PaPu6O12 (R-3); r2SCAN+U; mean Pa Bader volume: 16.3 Å^3; mean Pu Bader volume: 18.1 Å^3; mean O Bader volume: 14.1 Å^3